Simulation summary

Formula & Case & Theory & Remark & Result \\
\hline
Hg-substituted InAs (F-43m, 3.12% Hg occupancy on the In site, 5.6×10²⁰ cm⁻³) & ordered neutral dopants, r2SCAN+rVV10 lattice parameters of the pristine host, spin-orbit coupling neglected & LAK on r²SCAN geometries & not checked against measurements & shift of the valence band maximum on doping, referenced to the host atomic cores 0.116 eV; fraction of spectral weight preserved at the valence band edge 93 %; Hg character at the top of the valence band 3.9 %; ΔE$_{CBM}$ (doped minus undoped, host cores aligned) 0.029 eV; Bloch character retained by the conduction band edge 100 %; mercury character of the conduction band edge 1.4 % \\
heavily selenium-doped BAs (F-43m, 1.1×10²¹ dopant atoms/cm³ on 3.12% of the arsenic sites) & periodic dopants in charge state q = 0, undoped lattice parameters from r2SCAN, w/o SOC & TASK on r²SCAN geometries & not checked against measurements & shift of the valence band maximum on doping, referenced to the host atomic cores -0.083 eV; fraction of spectral weight preserved at the valence band edge 99 %; Se character at the top of the valence band 1.4 %; ΔE$_{CBM}$ (doped minus undoped, host cores aligned) -0.108 eV; Bloch character retained by the conduction band edge 97 %; selenium character of the conduction band edge 5.0 % \\
hexagonal InN (P63mc) with Sn substituting for 6.25% of the In atoms (2.0×10²¹ cm⁻³) & periodic dopants in charge state q = 0, undoped lattice parameters from r2SCAN, w/o SOC & TASK on r²SCAN geometries & not checked against measurements & shift of the valence band maximum on doping, referenced to the host atomic cores -0.061 eV; fraction of spectral weight preserved at the valence band edge 90 %; Sn character at the top of the valence band 0.3 %; ΔE$_{CBM}$ (doped minus undoped, host cores aligned) -0.250 eV; Bloch character retained by the conduction band edge 97 %; tin character of the conduction band edge 4.5 % \\
heavily carbon-doped AlSb (F-43m, 1.1×10²¹ dopant atoms/cm³ on 6.25% of the aluminum sites) & ordered neutral dopants, r2SCAN+rVV10 lattice parameters of the pristine host, spin-orbit coupling neglected & TASK on r²SCAN geometries & not checked against measurements & shift of the valence band maximum on doping, referenced to the host atomic cores 0.037 eV; fraction of spectral weight preserved at the valence band edge 95 %; C character at the top of the valence band 1.2 %; exchange splitting of the valence band maximum (minority minus majority spin) 0.032 eV; ΔE$_{CBM}$ (doped minus undoped, host cores aligned) -0.045 eV; Bloch character retained by the conduction band edge 74 % \\
wurtzite-phase CdSe (P6_3mc) with an Al concentration of 2.4×10²⁰ cm⁻³ (1.39% of the Cd sites) & ordered neutral dopants, r2SCAN+rVV10 lattice parameters of the pristine host, spin-orbit coupling neglected & r²SCAN & not checked against measurements & shift of the valence band maximum on doping, referenced to the host atomic cores -0.027 eV; fraction of spectral weight preserved at the valence band edge 97 %; Al character at the top of the valence band 0.0 %; ΔE$_{CBM}$ (doped minus undoped, host cores aligned) -0.034 eV; Bloch character retained by the conduction band edge 99 %; aluminum character of the conduction band edge 0.7 % \\
SiC (polytype 4H, P63mc) with 7.6×10²⁰ cm⁻³ of S impurities at 1.56% occupancy of the Si sublattice & dopants neutral and periodically repeated, site with 4 C nearest neighbours (hexagonal), cell held at the undoped r2SCAN lattice, Wyckoff site symmetry m, SOC off & r²SCAN & not checked against measurements; another form is close in energy, and other methods may prefer it & shift of the valence band maximum on doping, referenced to the host atomic cores 0.038 eV; fraction of spectral weight preserved at the valence band edge 87 %; S character at the top of the valence band 3.7 %; ΔE$_{CBM}$ (doped minus undoped, host cores aligned) 0.008 eV; Bloch character retained by the conduction band edge 64 %; sulfur character of the conduction band edge 2.6 % \\
2H-phase MoSe$_2$ (P63/mmc) with 4.17% Re-for-Mo substitution (dopant concentration 6.7×10²⁰ cm⁻³) & bulk layered structure, periodically repeated neutral impurities, r2SCAN+rVV10 lattice of the pure host, spin-orbit coupling not included & TASK on r²SCAN+rVV10 geometries & not checked against measurements & shift of the valence band maximum on doping, referenced to the host atomic cores -0.035 eV; fraction of spectral weight preserved at the valence band edge 99 %; Re character at the top of the valence band 2.3 %; ΔE$_{CBM}$ (doped minus undoped, host cores aligned) -0.044 eV; Bloch character retained by the conduction band edge 90 %; rhenium character of the conduction band edge 9.1 % \\
4H-SiC (P63mc) with Se on 1.56% of the C sites (7.6×10²⁰ cm⁻³) & periodic array of neutral dopants, site beside 4 Si (hexagonal), at the undoped r2SCAN lattice, site symmetry m, no spin-orbit coupling & TASK on r²SCAN geometries & not checked against measurements; another form is close in energy, and other methods may prefer it & shift of the valence band maximum on doping, referenced to the host atomic cores -0.002 eV; fraction of spectral weight preserved at the valence band edge 95 %; Se character at the top of the valence band 3.0 %; ΔE$_{CBM}$ (doped minus undoped, host cores aligned) -0.022 eV; Bloch character retained by the conduction band edge 79 %; selenium character of the conduction band edge 1.5 % \\
F-doped 2H-MoTe$_2$ (P63/mmc, 6.25% of Te sites substituted, 1.6×10²¹ cm⁻³) & bulk van der Waals crystal, ordered neutral dopants, lattice fixed at undoped-host r2SCAN+rVV10 values, 3m site, without spin-orbit coupling & r²SCAN on r²SCAN+rVV10 geometries & not checked against measurements; another form is close in energy, and other methods may prefer it & shift of the valence band maximum on doping, referenced to the host atomic cores -0.100 eV; fraction of spectral weight preserved at the valence band edge 83 %; F character at the top of the valence band 0.4 %; exchange splitting of the valence band maximum (minority minus majority spin) 0.044 eV; ΔE$_{CBM}$ (doped minus undoped, host cores aligned) 0.199 eV; Bloch character retained by the conduction band edge 51 % \\
4H-SiC (P63mc) with Tl on 6.25% of the C sites (3.0×10²¹ cm⁻³) & periodic array of neutral dopants, site beside 4 Si (hexagonal), at the undoped r2SCAN lattice, site symmetry 3m, no spin-orbit coupling & LAK on r²SCAN geometries & not checked against measurements; the structure may be peculiar to so small a cell; another form is close in energy, and other methods may prefer it & shift of the valence band maximum on doping, referenced to the host atomic cores -0.304 eV; fraction of spectral weight preserved at the valence band edge 71 %; Tl character at the top of the valence band 0.3 % \\
cubic SrTiO$_3$ (Pm-3m) containing 6.2×10²⁰ cm⁻³ substitutional Ta on Ti sites (3.7% site fraction) & periodic dopants in charge state q = 0, undoped lattice parameters from r2SCAN, w/o SOC & TASK on r²SCAN geometries & not checked against measurements; forms that distort the whole host were lower & shift of the valence band maximum on doping, referenced to the host atomic cores -0.049 eV; fraction of spectral weight preserved at the valence band edge 100 %; Ta character at the top of the valence band 0.0 %; ΔE$_{CBM}$ (doped minus undoped, host cores aligned) 0.037 eV; Bloch character retained by the conduction band edge 99 %; tantalum character of the conduction band edge 2.0 % \\
1.3×10²¹ cm⁻³ Ti-doped SiC (polytype 4H, P63mc, C-site dopant fraction 2.78%) & neutral dopant in a periodic supercell, quasi-cubic site with 4 Si neighbors, undoped r2SCAN lattice parameters, C$_s$ site symmetry, without SOC & HSE06 on r²SCAN geometries & not checked against measurements & shift of the valence band maximum on doping, referenced to the host atomic cores -0.156 eV; fraction of spectral weight preserved at the valence band edge 82 %; Ti character at the top of the valence band 2.0 %; ΔE$_{CBM}$ (doped minus undoped, host cores aligned) -0.010 eV; Bloch character retained by the conduction band edge 55 %; titanium character of the conduction band edge 23 % \\
InGaZnO4 (R3m) with Zr on 4% of the In sites (4.9×10²⁰ cm⁻³) & crystal with Ga and Zn in separate layers, periodic array of neutral dopants, at the undoped r2SCAN lattice, no spin-orbit coupling & LAK on r²SCAN geometries & not checked against measurements & shift of the valence band maximum on doping, referenced to the host atomic cores -0.004 eV; fraction of spectral weight preserved at the valence band edge 99 %; Zr character at the top of the valence band 0.0 %; ΔE$_{CBM}$ (doped minus undoped, host cores aligned) 0.027 eV; Bloch character retained by the conduction band edge 99 %; zirconium character of the conduction band edge 0.3 % \\
heavily zinc-doped BAs (F-43m, 2.3×10²¹ dopant atoms/cm³ on 6.25% of the boron sites) & periodic dopants in charge state q = 0, undoped lattice parameters from r2SCAN, w/o SOC & TASK on r²SCAN geometries & not checked against measurements & shift of the valence band maximum on doping, referenced to the host atomic cores 0.398 eV; fraction of spectral weight preserved at the valence band edge 84 %; Zn character at the top of the valence band 7.2 %; ΔE$_{CBM}$ (doped minus undoped, host cores aligned) 0.171 eV; Bloch character retained by the conduction band edge 94 %; zinc character of the conduction band edge 3.3 % \\
γ-InSe (R3m) with 6.25 % of the In atoms substituted by Cd, i.e. 1.1×10²¹ Cd per cm³ & bulk vdW solid, neutral dopant array, site coordinated by 3 Se plus 1 In in the lower half of the layer (z), undoped-host lattice parameters from r2SCAN+rVV10, site point group 3m, SOC off & LAK on r²SCAN+rVV10 geometries & not checked against measurements; another form is close in energy, and other methods may prefer it & shift of the valence band maximum on doping, referenced to the host atomic cores 0.157 eV; fraction of spectral weight preserved at the valence band edge 93 %; Cd character at the top of the valence band 2.7 %; exchange splitting of the valence band maximum (minority minus majority spin) 0.150 eV; ΔE$_{CBM}$ (doped minus undoped, host cores aligned) 0.091 eV; Bloch character retained by the conduction band edge 95 % \\
2H-phase MoSe$_2$ (P63/mmc) with 1% F-for-Se substitution (dopant concentration 3.2×10²⁰ cm⁻³) & bulk van der Waals crystal, ordered neutral dopants, lattice fixed at undoped-host r2SCAN+rVV10 values, m (Cs) site, without spin-orbit coupling & TASK on r²SCAN+rVV10 geometries & not checked against measurements; another form is close in energy, and other methods may prefer it & shift of the valence band maximum on doping, referenced to the host atomic cores -0.002 eV; fraction of spectral weight preserved at the valence band edge 99 %; F character at the top of the valence band 0.1 %; exchange splitting of the valence band maximum (minority minus majority spin) 0.012 eV; ΔE$_{CBM}$ (doped minus undoped, host cores aligned) -0.003 eV; Bloch character retained by the conduction band edge 88 % \\